DFT results

Compound & Space group & Theory & Formation enthalpy [eV atom⁻¹] \\
\hline
AlLuO$_3$ & R$\bar{3}$c, no. 167 & r2SCAN & -3.55 \\
BeO$_4$Zn$_3$ & Pmn2$_1$, no. 31 & r2SCAN & -1.95 \\
Ca2MgSbAs & Cmc21 & r2SCAN+rVV10 & -1.17 \\
CrNbO$_4$ & C2/m, no. 12 & r2SCAN+U & -2.75 \\
Cd$_2$P$_2$Se$_6$ & R$\bar{3}$, no. 148 & r2SCAN+rVV10 & -0.41 \\
F$_6$MoSc & Fm$\bar{3}$m, no. 225 & r2SCAN+U & -3.53 \\
Sn(SO$_4$)$_2$·2H$_2$O & P2$_1$/c, no. 14 & r2SCAN+rVV10 & -1.39 \\
La$_2$O$_6$Se & C2/c, no. 15 & r2SCAN & -2.58 \\